Computed values

Calculations on a surface Mo atom (bonded to H and 10 Mo; level with the adsorbate-free surface's top heavy atom; one of 2 alike) beside reacted HF (split into F (on Mo) and H (on Mo)) on pristine Mo(110) (areal coverage of 0.89 per square nanometer) with r²SCAN+rVV10 (remark: other products may be lower) yield a bond length Mo-H of 1.91 Å, a shortest bond length Mo-Mo of 2.66 Å and a longest bond length Mo-Mo of 3.14 Å.